DFT results

We ran SevenNet-0+D3(BJ) (machine-learned potential) on Ca3PClBr2 in P4/mmm and found that its C44 is 13.95 GPa, its Poisson's ratio (Voigt–Reuss–Hill average) is 0.294, its speed of sound (longitudinal, polycrystalline) is 5.050 km/s, its transverse elastic wave velocity in the polycrystal is 2.727 km/s and its Debye temperature Θ_D from the average sound velocity is 299.8 K.